Computed values

formula; symmetry; system; theory; remark; result
Cu2O(111) (clean surface); -; "C atom (bonded to 3 H and Si; one of 2 alike) of intact adsorbed SiMe2(NMe2)2, surface coverage 0.81 nm⁻²"; r2SCAN on r2SCAN+rVV10 geometries; "another termination may be more stable; the surface is metastable, as it has a lower form"; "Bader charge on C in the ground state -0.88 e; final-state Bader charge of C, including the core-hole charge -1.44 e; change in adsorbate Bader electron population from the ground state to the core-hole state (overestimates electron transfer) 0.13; initial-state C 1s CLS range over like atoms (max − min) 0.30 eV"
low quartz (SiO2); -; carbon-for-oxygen substitution neighboring a phosphorus-for-silicon substitution (CO–PSi), minimum-energy configuration at every charge state; hybrid DFT (HSE06); "the supercell may bias an open shell's anisotropy; not checked against measurements"; "strain derivative of the formation energy in charge state 0 under tensile biaxial strain in the (001) plane -1 meV/%; strain sensitivity of the defect formation energy under [100] uniaxial tensile stress, signed minimum over orientations (q = 0) -17 meV/%; maximum ∂E_form/∂ε over orientations, uniaxial tension along [100] with lateral relaxation, charge state 0 24 meV/%"
AlSb; F-43m; Ge on Al's site at the Sb core of the 30° Shockley partial, Burgers vector 1/6⟨112⟩, line along ⟨110⟩, glide plane (111), core structure: glide set, with its core atoms paired along the line, one defect per 17.5 Å of line; HSE06 on r2SCAN geometries; not checked against measurements; "ground-state charge of the core-segregated defect with E_F at the middle of the band gap -1 e; stable q (bulk site, E_F − E_V = E_g/2) 1 e; charge transition level ε(+1/0) in the bulk, relative to the VBM 1.18 eV; charge transition level ε(0/-1) in the bulk, relative to the VBM 1.50 eV"
RuSi; Pm-3m; interstitial He, most stable site, He next to 1 Si and 1 Ru; DFT (r2SCAN); -; "He Bader charge -0.20 e; He Bader volume 3.4 Å³"